Simulation summary

formula, space group, system, theory, remark, result
Ca2Pt3Au, "R-3m, #166", -, v2-sregTM, -, density of states within about 0.2 eV of the Fermi energy 0.590 states/eV per atom
V2IrC, "R3m, #160", uniaxial [11-20] strain of +1%, DFT (r2SCAN), -, density of states within about 0.2 eV of the Fermi energy 0.510 states/eV per atom; mean magnitude of the group velocity on the Fermi surface 3.155 10⁵ m/s; E(ε) − E(0) 1.601 meV atom⁻¹; uniaxial stress (tension positive) 4.143 GPa
SrCaCd2Sn2, P3m1, on the lattice of SrCaZn2Sn2, hybrid DFT (HSE06), doubtful: it relaxed to a cell whose proportions differ from the given one's by over 8%, density of states within about 0.2 eV of the Fermi energy 0.218 states/eV per atom
L12 TaCo3, Pm-3m, +2.4% biaxial strain in the (111) plane, DFT-LDA, -, density of states within about 0.2 eV of the Fermi energy 1.073 states/eV per atom; mean magnitude of the group velocity on the Fermi surface 2.440 10⁵ m/s; E(ε) − E(0) 22.80 meV atom⁻¹; average of the two in-plane principal stresses (tension taken as positive) 13.02 GPa